Simulation summary

fluorine-terminated (101) surface of α-cristobalite SiO₂ with 4.9 F atoms/nm², C atom (bonded to H and 2 C; one of 3 alike) of intact adsorbed pyridine, coverage 0.61 × 10¹⁴ cm⁻²
functional: r2SCAN ΔSCF on r2SCAN+rVV10 geometries
remark: not checked against measurements
core-level C 1s binding-energy shift (relative to C bonded to H and 2 C in gaseous pyridine, 1.39 and 1.39 Å from its heavy neighbours): 0.99 eV
initial-state part of the C 1s shift (relative to C bonded to H and 2 C in gaseous pyridine, 1.39 and 1.39 Å from its heavy neighbours): 1.65 eV
final-state (screening) part of the C 1s shift (relative to C bonded to H and 2 C in gaseous pyridine, 1.39 and 1.39 Å from its heavy neighbours): -0.66 eV